With LC-ωPBE-D3(BJ)/SMD//B3LYP-D4, we obtain for the process H2O2 + Sn(OH)3(NHSn(OH)3) → Sn(OH)3(OOH) + Sn(OH)3(NH2) in the aqueous phase (undissociated solutes at 1 mol L⁻¹ in pure water, no explicit solvent molecules) (remark: checked against only a few measurements) a Gibbs free energy of reaction at 25 °C of 7.2 kJ mol⁻¹. Calculations on the process H2O2 + Ge(OH)3(SiH3) → H2O + Ge(OH)3(OSiH3) in the aqueous phase (undissociated solutes at 1 mol L⁻¹ in pure water, no explicit solvent molecules) with LC-ωPBE-D3(BJ)/SMD//B3LYP-D4 (remark: checked against only a few measurements) yield a Gibbs free energy of reaction at 25 °C of -441.3 kJ mol⁻¹. Calculations on the process HCl + Ta(O)(OH)2(OTa(O)(OH)2) → Ta(O)Cl(OH)2 + Ta(O)(OH)3 in the aqueous phase (undissociated solutes at 1 mol L⁻¹ in pure water, no explicit solvent molecules) with ωB97M-V/C-PCM//B3LYP-D4 (remark: checked against only a few measurements) yield a Gibbs free energy of reaction at 25 °C of -8.8 kJ mol⁻¹. Calculations on the aqueous reaction HF + [Si(OH)3(BH3)]⁻ → SiF(OH)3 + [BH4]⁻ (undissociated molecules at 1 mol/L in pure water, no explicit solvent) with r²SCAN-D4/SMD//B3LYP-D4 (remark: ωB97M-V favors borates' fluorination far too much, to judge by measurements; the continuum hydrates HF too weakly) yield a Gibbs free energy of reaction at 25 °C of -148.8 kJ mol⁻¹. With PBE0-D3(BJ)/SMD//B3LYP-D4, we obtain for the process H2O + Si(OH)3(OSiF(OH)2) → SiF(OH)3 + Si(OH)4 in the aqueous phase (undissociated solutes at 1 mol L⁻¹ in pure water, no explicit solvent molecules) (remark: checked against only a few measurements) a Gibbs free energy of reaction at 25 °C of 2.2 kJ mol⁻¹. With ωB97M-V/C-PCM//B3LYP-D4, we obtain for the aqueous reaction H2O2 + H16OSi10 (SMILES O[Si]12[SiH2][SiH]3[SiH2][SiH]([SiH2][SiH]([SiH2]3)[SiH2]1)[SiH2]2) → H2O + H16O2Si10 (SMILES O[Si]12O[SiH2][SiH]3[SiH2][SiH]([SiH2][SiH]([SiH2]3)[SiH2]1)[SiH2]2) (undissociated solutes at 1 mol L⁻¹ in pure water, no explicit solvent molecules) (remark: checked against only a few measurements) a Gibbs free energy of reaction at 25 °C of -501.5 kJ mol⁻¹. With DLPNO-CCSD(T)/CBS//B3LYP-D4 plus ωB97M-V/SMD solvation, we obtain for the aqueous-phase reaction with reactants H3PO4 + Sn(OH)3(OGa(OH)2(H2O)) and products P(O)(OH)2(OGa(OH)2(H2O)) + Sn(OH)4 (undissociated solutes at 1 mol L⁻¹ in pure water, no explicit solvent molecules) (remark: checked against only a few measurements) a Gibbs free energy of reaction at 25 °C of -35.4 kJ mol⁻¹. With r²SCAN-D4/SMD//B3LYP-D4, we obtain for the process HOCl + GeH2(GeH3)2 → HCl + GeH(OH)(GeH3)2 in the aqueous phase (undissociated solutes at 1 mol L⁻¹ in pure water, no explicit solvent molecules) (remark: checked against only a few measurements) a Gibbs free energy of reaction at 25 °C of -266.4 kJ mol⁻¹. Calculations on the process HF + SiH(OH)(NH2)(SiH3) → SiF(OH)(NH2)(SiH3) + H2 in the aqueous phase (undissociated solutes at 1 mol L⁻¹ in pure water, no explicit solvent molecules) with DLPNO-CCSD(T)/CBS//B3LYP-D4 plus ωB97M-V/SMD solvation (remark: checked against only a few measurements; the continuum hydrates HF too weakly) yield a Gibbs free energy of reaction at 25 °C of -123.8 kJ mol⁻¹. With DLPNO-CCSD(T)/CBS//B3LYP-D4 plus ωB97M-V/SMD solvation, we obtain for the aqueous reaction HF + H13FSi9 (SMILES F[Si]12[SiH2][SiH]3[SiH2][SiH]([SiH2][SiH]1[SiH2]3)[SiH2]2) → H14F2Si9 (SMILES F[Si]1(F)[SiH2][SiH]2[SiH2][SiH]([SiH3])[SiH2][SiH]1[SiH2]2) (undissociated solutes at 1 mol L⁻¹ in pure water, no explicit solvent molecules) (remark: checked against only a few measurements; the continuum hydrates HF too weakly) a Gibbs free energy of reaction at 25 °C of -97.1 kJ mol⁻¹. With ωB97M-V/C-PCM//B3LYP-D4, we obtain for the aqueous reaction H2O + [Si(OH)3(OGa(OH)3)]⁻ → Si(OH)4 + [Ga(OH)4]⁻ (undissociated solutes at 1 mol L⁻¹ in pure water, no explicit solvent molecules) (remark: checked against only a few measurements) a Gibbs free energy of reaction at 25 °C of 24.8 kJ mol⁻¹. With r²SCAN-D4/SMD//B3LYP-D4, we obtain for the aqueous reaction H2O2 + Si(OH)(OSiH3)3 → H2O + Si(OOH)(OSiH3)3 (undissociated molecules at 1 mol/L in pure water, no explicit solvent) (remark: checked against only a few measurements) a Gibbs free energy of reaction at 25 °C of 23.2 kJ mol⁻¹. With LC-ωPBE-D3(BJ)/SMD//B3LYP-D4, we obtain for the process H2O + Si(OH)3(OAl(OH)2(H2O)) → Si(OH)4 + Al(OH)3(H2O) in the aqueous phase (undissociated solutes at 1 mol L⁻¹ in pure water, no explicit solvent molecules) (remark: checked against only a few measurements) a Gibbs free energy of reaction at 25 °C of 17.9 kJ mol⁻¹. Calculations on the aqueous reaction HOOCCOOH + Ga(OH)2(OGa(OH)2(H2O))(H2O) → Ga(OH)2(OC(O)(C(O)(OH)))(H2O) + Ga(OH)3(H2O) (undissociated molecules at 1 mol/L in pure water, no explicit solvent) with DLPNO-CCSD(T)/CBS//B3LYP-D4 plus ωB97M-V/SMD solvation (remark: checked against only a few measurements) yield a Gibbs free energy of reaction at 25 °C of 12.5 kJ mol⁻¹. Calculations on the process NH3 + Si(OH)3(OSiF(OH)2) → SiF(OH)2(NH2) + Si(OH)4 in the aqueous phase (undissociated solutes at 1 mol L⁻¹ in pure water, no explicit solvent molecules) with LC-ωPBE-D3(BJ)/SMD//B3LYP-D4 (remark: checked against only a few measurements) yield a Gibbs free energy of reaction at 25 °C of 40.3 kJ mol⁻¹. With ωB97M-V/C-PCM//B3LYP-D4, we obtain for the aqueous reaction H3PO4 + SiF2(OH)(OSiF3) → SiF3(OP(O)(OH)2) + SiF2(OH)2 (undissociated molecules at 1 mol/L in pure water, no explicit solvent) (remark: checked against only a few measurements) a Gibbs free energy of reaction at 25 °C of 14.8 kJ mol⁻¹. With LC-ωPBE-D3(BJ)/SMD//B3LYP-D4, we obtain for the process HF + SiH(SiH3)(OSiH3)2 → SiHF(OSiH3)2 + SiH4 in the aqueous phase (undissociated solutes at 1 mol L⁻¹ in pure water, no explicit solvent molecules) (remark: checked against only a few measurements; the continuum hydrates HF too weakly) a Gibbs free energy of reaction at 25 °C of -150.2 kJ mol⁻¹. With ωB97M-V/C-PCM//B3LYP-D4, we obtain for the process H2O + SiH(OH)(SiH3)(SnH3) → Si(OH)2(SiH3)(SnH3) + H2 in the aqueous phase (undissociated solutes at 1 mol L⁻¹ in pure water, no explicit solvent molecules) (remark: checked against only a few measurements) a Gibbs free energy of reaction at 25 °C of -81.7 kJ mol⁻¹. With ωB97M-V/SMD//B3LYP-D4, we obtain for the reaction V(O)(OH)2(OV(O)(OH)2) + H2O = 2 V(O)(OH)3 in aqueous medium (undissociated solutes at 1 mol L⁻¹ in pure water, no explicit solvent molecules) (remark: checked against only a few measurements) a Gibbs free energy of reaction at 25 °C of 3.1 kJ mol⁻¹ and an electronic reaction energy of 19.2 kJ mol⁻¹. Calculations on the process HCl + Si(OH)2(OSiH3)2 → SiH3(OH) + SiCl(OH)2(OSiH3) in the aqueous phase (undissociated solutes at 1 mol L⁻¹ in pure water, no explicit solvent molecules) with DLPNO-CCSD(T)/CBS//B3LYP-D4 plus ωB97M-V/SMD solvation (remark: checked against only a few measurements) yield a Gibbs free energy of reaction at 25 °C of 20.2 kJ mol⁻¹. With PBE0-D3(BJ)/SMD//B3LYP-D4, we obtain for the aqueous reaction HF + H6O9Si3 (SMILES O[Si]1(O)O[Si](O)(O)O[Si](O)(O)O1) → Si(OH)3(OSi(OH)2(OSiF(OH)2)) (undissociated solutes at 1 mol L⁻¹ in pure water, no explicit solvent molecules) (remark: checked against only a few measurements; the continuum hydrates HF too weakly) a Gibbs free energy of reaction at 25 °C of -17.2 kJ mol⁻¹. Calculations on the process Cl2 + Ge(OH)2(SiH3)2 → GeCl(OH)2(SiH3) + SiH3Cl in the aqueous phase (undissociated solutes at 1 mol L⁻¹ in pure water, no explicit solvent molecules) with LC-ωPBE-D3(BJ)/SMD//B3LYP-D4 (remark: checked against only a few measurements) yield a Gibbs free energy of reaction at 25 °C of -348.8 kJ mol⁻¹. With ωB97M-V/C-PCM//B3LYP-D4, we obtain for the process Si(OH)3(CH2NH2) + H2O → CH3(NH2) + Si(OH)4 in the aqueous phase (undissociated solutes at 1 mol L⁻¹ in pure water, no explicit solvent molecules) (remark: checked against only a few measurements) a Gibbs free energy of reaction at 25 °C of -118.8 kJ mol⁻¹. Calculations on the formation of Si(NH2)2(NHSiH3)(OP(O)(OH)2) and NH3 from Si(NH2)3(NHSiH3) and H3PO4 in water (undissociated solutes at 1 mol L⁻¹ in pure water, no explicit solvent molecules) with ωB97M-V/SMD//B3LYP-D4 (remark: checked against only a few measurements) yield a Gibbs free energy of reaction at 25 °C of -78.1 kJ mol⁻¹ and an electronic reaction energy of -94.5 kJ mol⁻¹.